At the HSE06 on r2SCAN geometries level, an O atom (neighbours Zn at 1.98 Å (which has 4 O), In at 2.11 Å (4 O), In at 2.19 Å (4 O), In at 2.31 Å (6 O); 2.42 Å from the defect) at an O vacancy (charge +1; the missing O was bonded to 3 In; nearest metals In at 2.0 Å, In at 2.0 Å, In at 2.3 Å, Zn at 3.4 Å and Zn at 3.5 Å) in amorphous InZnO_x (In/Zn = 5/1) (remark: a learned potential made the glass; it may ionize in a larger cell; this form is never the stable one in HSE06) shows a s-projected atomic spin population (PAW sphere) of 0.013 electrons and an atomic p spin population (PAW sphere) of 0.061 electrons.

According to HSE06 on r2SCAN geometries, an O atom (bonded to 1 In, 1 Ga and 2 Zn; 3.65 Å from the defect) at interstitial H (charge +1; as a hydroxyl; nearest metals Ga at 2.5 Å, Ga at 2.6 Å, In at 2.6 Å, In at 2.7 Å and In at 2.7 Å) in amorphous InGaZnO4 (cooled at 3 K/ps) (remark: such values missed their lab check; a learned potential made the glass) has a nuclear quadrupole coupling constant C_Q of ¹⁷O of -2.59 MHz.

At the DD-PBE0 + transition-state theory with r2SCAN prefactors level, vacant O site in amorphous Ga–Zn oxide (Ga:Zn = 1:1) (sample #6, 162 atoms) (remark: a learned potential made the glass; not checked against measurements) shows a common logarithm of the defect's diffusion coefficient in cm² s⁻¹, charge state +2, 100 °C of -24.0, a common logarithm of the defect's diffusion coefficient in cm² s⁻¹, charge state +2, 200 °C of -19.4, a common logarithm of the defect's diffusion coefficient in cm² s⁻¹, charge state +2, 300 °C of -16.5 and a common logarithm of the defect's diffusion coefficient in cm² s⁻¹, charge state +2, 400 °C of -14.4.

According to rev-vdW-DF2//r2SCAN+rVV10, the etch reaction NiCl2(s) + 2 N2H4(g) → NiCl2(N2H4)2(g) of NiCl₂ bulk phase (space group R-3m) (remark: only r2SCAN+rVV10 has a lab check's verdict; another spin state is close in energy) has an overall energy of reaction per atom etched of -0.96 eV.

According to PW6B95-D3(BJ)//ωB97X-D3(BJ), the vapor-phase ligand metathesis of RhCl(CO)₂ with AlH(CH₃)₂ giving RhH(CO)₂ and Al(CH₃)₂Cl (remark: not checked against measurements) has a ΔH of reaction at 298 K of -88.7 kJ/mol.

According to ωB97M-V/SMD//B3LYP-D4, the second transition state in the aqueous cleavage of the Y-O bond of Y(OH)F(H2O)-OY(OH)2(H2O) (a cluster model of Y2O3) by H2O2 (keeping its O-O bond) (3 further explicit waters, etchant at 1 mol/L, a path on which the metal first binds the new group; at this point: Y-O breaks) has a WBI of the Y–O bond to the leaving group of 0.07, an intrinsic atomic orbital (IAO) charge on the Y center of 1.49 e and an IAO charge q(O) of the leaving atom of -0.88 e.

According to r2SCAN+rVV10, the reaction O-GaMe2* + NH2 → O-GaMe(CH2)* + NH3 (hydrogen abstraction by a radical; following O-H* + GaMe3 → O-GaMe2* + CH4; the grafted Ga is bonded to one O and one OH of the surface) on α-cristobalite SiO₂(101) surface with 4.9 single silanol groups/nm² (simulation cell of area 1.63 nm²) has an ε_HOMO of the starting slab relative to the vacuum level of -6.75 eV, an energy of the slab's lowest unoccupied state relative to the vacuum level before reaction of -1.49 eV and a Δμ_z per cell at the TS relative to the surface before reaction (z along the outward normal) of 0.07 e Å.

At the HSE06 (relaxed in HSE06) level, one F atom replacing one O atom in amorphous In-Ga-Zn oxide (In:Ga:Zn atomic ratio 3:2:1) (threefold O site in the pristine host, with Ga at 1.82 Å, Zn at 1.88 Å and In at 2.14 Å) (remark: a learned potential made the glass; not checked against measurements; one site in one model) shows a reaction energy for filling the oxygen vacancy with ½F₂ (charge state 0 → +1, Fermi level at the CBM, negative if favorable) of -4.46 eV and a reaction energy for filling the oxygen vacancy with ½F₂ (charge state +2 → +1, Fermi level at the CBM, negative if favorable) of -4.51 eV.

According to PW6B95-D3(BJ)//ωB97X-D3(BJ), the gas-phase silylation WF6 + SiHCl3 → W(SiCl3)F5 + HF (remark: not checked against measurements) has a ΔH of reaction at 298 K of 161.0 kJ/mol.

According to ωB97M-V//ωB97X-D3(BJ), formation of the H⁺ fragment ion from gaseous SnHCl₃⁺ by neutral loss of SnCl₃ (remark: not checked against measurements) has a dissociation energy D_0 of 5.43 eV.

At the r2SCAN+rVV10 level, a single Ru adatom at a close-packed step of Cu(100) (remark: the adatom is metastable, as it's lower once it enters or rearranges the surface) shows a closest Cu contact distance at the base of the step of 2.46 Å, an atoms-in-molecules (Bader) charge at the step foot of -0.04 e and an absolute Hirshfeld spin magnetic moment at the base of the step of 2.07 μB.

At the r2SCAN-D4//ωB97X-D3(BJ) level, the removal of one bromine atom from an isolated SiFBr₃ molecule to leave SiFBr₂ (remark: not checked against measurements) shows a BDE(0 K) of 3.84 eV.

According to r2SCAN+rVV10, SF6 adsorbed on chlorinated monoclinic HfO2(-111), with 2.3 terminal Cl and 6.9 bridging Cl per nm² (coverage 0.76 per nm², intact) has a net QTAIM charge of the adsorbate of -0.02 e and a vacuum level shift upon adsorption of -0.07 eV.

According to ωB97M-V/SMD//B3LYP-D4, the aqueous cleavage of the Si-O bond of Si(CH3)(OH)2-OSi(OH)3 (a cluster model of a low-k organosilicate) by HF with H3O⁺ (3 further explicit waters, etchant at 1 mol/L, its parts already together, associative path) (remark: this method missed its lab check) has a Gibbs free energy of activation ΔG‡ at 25 °C for the greatest climb from the reactants or any previously reached minimum of 53.9 kJ/mol and a log10 of the reaction rate per bond in 1/s from the Eyring equation at 25 °C with the preassociated etchant complex at 1 M of 3.3.

At the r2SCAN level, a complex of an oxygen-site vacancy and a substitutional gallium impurity at the tin site in rutile SnO₂ (space group P4₂/mnm) (q = +1) shows a q_Bader(O) averaged over 2 atoms 3.6 Å from the defect center of -1.28 e, a Q_O (Bader, single atom at r = 3.7 Å from the defect centre) of -1.25 e and a Q_Sn (Bader, single atom at r = 5.9 Å from the defect centre) of 2.56 e.

According to r2SCAN, an O atom (bonded to 1 In, 1 Ga and 2 Zn; 3.84 Å from the defect) at interstitial H (charge +1; as a hydroxyl; nearest metals Zn at 2.5 Å, In at 2.6 Å, Ga at 2.6 Å, In at 3.3 Å and Ga at 3.4 Å) in amorphous 4:2:3 indium-gallium-zinc oxide (remark: not checked against measurements; a learned potential made the glass; includes a lasting rearrangement of the glass; without the cell's charged background, about 0.2 eV higher per unit of positive charge; with the core hole its sign may differ) has an initial-state ΔBE(O 1s) vs. the O mean in the defect-free film of 0.28 eV and an O 1s binding energy shift without final-state effects, relative to the same atom in the absence of the defect of -0.08 eV.

According to optB88-vdW//r2SCAN+rVV10, bis(ethylcyclopentadienyl)ruthenium adsorbed on 4H-SiC(0001) with 1 ML of OH (one atop each surface Si) (supercell area of 0.98 nm²) (remark: not checked against measurements; on the hexagonally stacked one of this polytype's two terraces) has an energy change on adsorption of the intact molecule (negative if bound) of -1.03 eV.

At the DD-PBE0 on HSE06 geometries level, a complex of a silicon-site vacancy and a substitutional boron impurity at the silicon site in zinc-blende SiGe (space group F-43m) (an ordered alloy, charge -1, spin 1, about Cs symmetry, nucleus: Ge with 3 Si at 2.42 Å, with the most spin) shows a spin density integrated over the atom's Voronoi cell of 0.293 electrons.

According to r2SCAN, interstitially incorporated Cu in amorphous Hf₂Si₂O₅N₂ (defect charge 0, ensemble average over cells) (remark: a learned potential made the glass; charge or spin leaves the guest in some cells) has a QTAIM charge of Cu at the start of migration of 0.45 e, a total spin moment at the initial state (IS) of the hop of 1 μB, a nearest-neighbor distance of Cu in the initial state of migration of 1.92 Å and a strain energy of the glass in the initial state of migration of 1.18 eV.

According to dielectric-dependent range-separated hybrid r2SCAN, O on S's site beside a vacancy of S in the same plane in free-standing monolayer 2H-MoS2 has a lowest-energy charge state for a mid-gap Fermi level of 0.00 e, a maximum stable charge state of 1 e and a minimum stable charge state of -1 e.

According to B2GP-PLYP-D3(BJ)//ωB97X-D3(BJ), gaseous WCl2(OH) (name: dichloro(hydroxo)tungsten) (remark: not checked against measurements) has a first vertical ionization energy of 8.13 eV and a vertical electron affinity (VEA) of 1.21 eV.

At the one-shot HSE06 on r2SCAN+rVV10 orbitals and geometries level, a free-standing fluorite (Fm-3m) CeO₂(100) slab with 6 cation layers (with 3 adsorbed H₂O per face in a 29 Å² surface unit cell) (remark: this method missed its lab check; some molecules are loosely bound and turn easily; sensitive to the arrangement of H; the k-mesh can miss a band edge) shows a bulk-referenced IP of the surface with the higher vacuum energy of 7.56 eV and an E_vac − E_VBM(bulk) on the side with the lower vacuum level of 7.28 eV.

At the PBE0-D3(BJ)//ωB97X-D3(BJ) level, the gas-phase dissociative ionization e⁻ + Co(CO)2(NO)(PH3) → Co(CO)2(NO)⁺ + PH3 + 2 e⁻ (remark: not checked against measurements) shows a thermodynamic threshold (T = 0 K) of 8.81 eV.

According to a collision-limit estimate on ωB97M(2)//PBE0-D3(BJ), the gas-phase reaction Os(CO)4 → Os(CO)3 + CO (remark: not checked against measurements) has a log₁₀ of the upper-bound high-pressure-limit rate coefficient in s⁻¹ at 200 °C of -3.6, a log₁₀ of the upper-bound high-pressure-limit rate coefficient in s⁻¹ at 300 °C of 0.2 and a log₁₀ of the upper-bound high-pressure-limit rate coefficient in s⁻¹ at 400 °C of 2.9.

According to scalar-relativistic MP2, an isolated system of one neutral iron atom and one neutral krypton atom (pair energy minus the sum of the isolated-atom energies, lowest state found) (remark: not checked against measurements) has an interaction energy at a separation of 0.8 Å of 300.1 eV, an interaction energy at a separation of 0.9 Å of 177.9 eV, an interaction energy at a separation of 1 Å of 109.9 eV, an interaction energy at a separation of 1.1 Å of 70.69 eV, an interaction energy at a separation of 1.2 Å of 45.67 eV and an interaction energy at a separation of 1.3 Å of 29.76 eV.

According to PBEsol on rescaled r2SCAN geometries, a freestanding (10-10) thin film (t = 0.7 nm) of Ru (space group P6₃/mmc) (ordered hydrogen adlayer of 8.7 atoms per nm² on top of a slab of 6 atomic layers, each face cut at a plane of ruthenium 0.78 Å above the next plane) (remark: functionals differ widely on its moments) has a highest atom-resolved magnetic moment of 0.00 μB.

At the ωB97M-V//ωB97X-D3(BJ) level, the gas-phase dissociative ionization e⁻ + V(OiPr) → V⁺ + OiPr + 2 e⁻ (remark: not checked against measurements; unsure, as CCSD(T) disagrees) shows a thermodynamic threshold (T = 0 K) of 10.40 eV.

According to r2SCAN+rVV10, Pca2₁ ZrO₂ with Y on 12.5% and Ta on 12.5% of the cation sites (σ = 0, Zr₂₄Y₄Ta₄O₆₄ SQS (one configuration), homogeneous P reversal through P4_2/nmc) has a mean anion shift relative to the cation sublattice of 0.563 Å and an effective charge of an anion over its travel of -1.97 e.

According to PBEsol, the band of the antisymmetric deformation of SiH3 bonded to Si (2 modes per cell) at the reacting site after the step Si2H6(g) → Si2H5* + H* (at two bonded surface atoms (bare Si and bare Si)) on otherwise H-covered Si(110) (1.3 nm² cell) (remark: not checked against measurements; the product may have lower forms) has an IR intensity per cell with the field normal to the surface of 39 km/mol.

At the HSE06-D3(BJ)//r2SCAN+rVV10 level, the etch step (*N)Si(OH)3 + HF(g) → *NH + SiF(OH)3(g) (HF breaking the last Si-N back bond; once the site has reacted with 2 H2O) on β-Si₃N₄(0001) surface with 6.0 NH₂ and 6.0 NH groups per nm² (cell area 1.50 nm²) (remark: r2SCAN+rVV10 missed its lab check on barriers; a higher saddle may lie on the way; a lower path may exist) shows an activation energy from the adsorbed state of 1.40 eV, a ΔE_TS (relative to the separated reactants) of 0.56 eV and a backward barrier from the adsorbed product state of 2.26 eV.

According to r2SCAN ΔSCF on HSE06 geometries, an N atom (bonded to 1 H at 1.01 Å and 3 Ga at 1.96 to 1.97 Å; bonded to the added H; 3.7 Å into the GaN from the interface at the Ga face (0001) of GaN) at interstitial H (charge +1; 4.7 Å into the GaN from the interface at the Ga face (0001) of GaN) in a stack of SiO₂/GaN structure with polar interfaces (remark: atoms' shifts narrowly missed their lab check; one small model of the interface) has a N 1s binding energy shift with respect to the same atom without the defect of 1.26 eV.

At the optB88-vdW//rev-vdW-DF2 level, the reaction Al(MeCp)I2* → AlI2* + (MeCp)* on Al/Sc-terminated Al3Sc(111) (remark: the same calculation in rev-vdW-DF2 missed its lab check) shows an activation barrier relative to the adsorbed reactant of 0.20 eV and a transition-state energy referenced to the vapor-phase reactant of -2.38 eV.